Computed values

Within r²SCAN, the (110) surface of HfAuAg (space group P4/mmm) (9.9 Å film) is found to have a DOS within ~0.2 eV of EF of 0.422 states/eV per atom.

The (10-10) surface of NbPdSi (space group P-62m) (9.2 Å film) was studied in mBEEF, where its DOS within ~0.2 eV of EF equals 0.549 states/eV per atom.